Computed values

KTlI2 (R-3m, No. 166), Cd_Tl center, 1 in 7 / HSE06 hybrid DFT / substitution energy E_sub 1.46 eV
V2AlC MAX phase (P63/mmc), Se substituting for C, 1 in 8 / r2SCAN meta-GGA / substitution energy E_sub 4.24 eV
Sb2Se2Te (R-3m, No. 166), Li_Sb center, 1 in 26 / PET-OMat-S (machine-learned potential) (remark: doubtful: it includes the strain energy of another functional's geometry) / substitution energy E_sub -1.08 eV
Na3TaS4 (I-42m), V substituting for Ta, 1 in 5 / DFT (PBEsol) / substitution energy E_sub 0.88 eV